Y2AsBr3 (space group P4/mmm), Sn substituting for As, 1 in 4 by PET-MAD-S 1.6 (machine-learned potential) → substitution energy 1.75 eV
RuPdSi4 (space group R-3m), In_Si center (10-fold site), 1 in every 16 substituted by revTPSS (remark: doubtful: it includes the strain energy of another functional's geometry) → substitution energy 1.13 eV